First-principles data

alpha-cristobalite BeF2, (0 0 1) surface, 9.9 Å film / WC (remark: doubtful: it includes the strain energy of another functional's geometry) / surface energy σ 1.0 J m-2
monoclinic ordered In0.4Ga0.6P0.8As0.2 (No. 8), neutral missing indium atom (next to 4 P), 30-atom cell / r2SCAN / average displacement of first-nearest-neighbor atoms away from the defect site -0.214 angstrom / largest displacement of a host atom 0.290 angstrom
spinel Sn3N4 / r2SCAN / volume per atom 13 Å³/atom
cubic TaRb2Cl6 (No. 225), (1 1 1) surface, 5.7 Å film / PET-MAD-S 1.6 (machine-learned potential) / surface energy σ 0.1 J m-2
Ga3BP4 (Amm2) / PBEsol / polycrystalline longitudinal sound velocity 6.190 km s⁻¹ / v_t (polycrystal) 3.376 km s⁻¹ / θ_D^el 421.8 K / direction-averaged hole mass m_h (harmonic mean) 0.299 m₀
tetragonal GaPd2LaMg (No. 119), lead-on-gallium substitution, 1 in 5 / HSE06 / DOS within ~0.4 eV of E_F 0.485 states/eV per atom
Y2Au4ZnGa3 (C222) / HSE06 / DOS within ~0.4 eV of E_F 0.388 states/eV per atom
trigonal Ir3Si2 (No. 164), (11-20) surface, 7.9 Å film / optB86b-vdW / theoretical electronic band gap 0.0 eV
HfVSnS6 (Cm) / PET-OMat-S+D3(BJ) (machine-learned potential) / E_f -1.0 eV/atom
Hf2Ti3C4 (C2/m), Si substituting for C (next to 1 Hf and 5 Ti), 1 in 12 / r2SCAN / a 10.51 angstrom / unit-cell parameter b 3.191 angstrom / cell parameter along the c axis 7.739 angstrom / mean dopant–neighbour distance over the 6 closest atoms 2.386 angstrom / per-atom volume change ΔV/V_0 3.909 %
orthorhombic ZnBeTe2 (No. 33), (0 1 0) surface, 16.5 Å film / HLE17 / ionization energy 6.6 eV
monoclinic TiNb2C3 (No. 12), nitrogen-on-carbon substitution (site 1 of 2), 1 in 18 / HISS / DOS within ~0.4 eV of E_F 0.231 states/eV per atom
monoclinic RhSeI (No. 11), 2D slab, 1 layer / HSE06+D3 / theoretical smallest valence-to-conduction band gap at the same k-point 2.061 eV
monoclinic Ag3BaSb2 (No. 12), (1 0 0) surface, 7.9 Å film / r²SCAN+SOC / DOS within ~0.2 eV of E_F 0.195 states/eV per atom
hexagonal Au2U (No. 191), (10-10) surface, 8.3 Å film / GAM (remark: not the ground state) / vacuum work function 4.5 eV
monoclinic GeSiN2O (No. 9) / PBEsol / volume per atom 13 Å³/atom
orthorhombic Sc3Ge4 (No. 63), neutral missing germanium atom (next to 3 Ge and 6 Sc), 42-atom cell, Sc-rich / PBEsol / ΔE_f 0.3 eV
HfNbPt2Ge2 (Pmn21) / r2SCAN / mean bond length at the Nb site for 15-fold coordination 3.049 angstrom
Ni9Al3C (P4/mmm), Pb substituting for Al (site 1 of 2), 8.33% Pb / r²SCAN+rVV10+SOC (remark: doubtful: the average over energy may be far from the value at the Fermi level itself, and can even change the other way) / DOS within ~0.4 eV of E_F 0.581 states/eV per atom
Cu5O8 (F-43m) / r2SCAN (remark: doubtful) / bulk elastic modulus 133 GPa
orthorhombic ordered Mg0.2Zn0.8O (No. 71), silver-on-zinc substitution (site 2 of 2), 1 in 20 / HSE06 / theoretical widest DOS gap near the Fermi level E_F 1.654 eV / theoretical occupied-unoccupied gap 1.654 eV / net magnetic moment of the simulation cell (spin only) 1 Bohr magnetons / highest spin moment of any atom 0.495 Bohr magnetons [experiment: Mg0.2Zn0.8O (alloy, wurtzite, P63mc): optical gap = 3.75 eV (film, 300 K, nominal composition, Mg fraction 0.1725 by EDX, Tauc plot of absorption)]
monoclinic W5Ta (No. 12) / PBEsol / theoretical electronic band gap 0.0 eV
Ta5W4Zn (P4/mmm), (101) surface, 9.5 Å film / SevenNet-l3i5 (machine-learned potential) / surface energy σ 3.3 J m-2
monoclinic Al3CuAg4 (No. 10), (1 1 0) surface, 12.3 Å film / HSE06 / DOS within ~0.2 eV of E_F 0.246 states/eV per atom
rhombohedral Fe2O3 (No. 167) / BEEF-vdW / DOS within ~0.2 eV of E_F 0.750 states/eV per atom / spin polarization near E_F -99.91 % / highest spin moment of any atom 0.934 Bohr magnetons [experiment: Fe2O3 (α, corundum, R-3c): ordered moment = 5 μB (for Fe)]
hexagonal Al5Mo (No. 182), germanium-on-aluminum substitution (site 2 of 3), 1 in 30 / PBEsol / substitution energy E_sub 0.3 eV
BaTa4O6 (P4/mmm), Sr substituting for Ba, 1 in 4 / PBEsol / substitution energy E_sub 0.3 eV
monoclinic ordered GaSe0.75S0.25 (No. 12), 2D slab, 3 layers / LDA (remark: doubtful) / electron affinity (EA) 4.2 eV
hexagonal PdGdSb (No. 186), (10-10) surface, 15.8 Å film / PBEsol / vacuum work function 4.4 eV
rhombohedral BiGaMg2O6 (No. 146), neutral missing gallium atom, 40-atom cell, from the pure elements / PBEsol / ΔE_f 9.8 eV
tetragonal SnNiRhLaSb (No. 129) / PBEsol (remark: without LO-TO splitting) / highest Γ-point phonon frequency 251 cm^-1
PdPtTe3S, 2D slab / HSE06 / DOS within ~0.4 eV of E_F 0.387 states/eV per atom